Computed values

compound, method, remark, shortest Zr-Zr distance [Å]
(11-23)[1-100] symmetric tilt grain boundary of hcp Zr, DFT (r2SCAN), a lower structure may exist, 2.87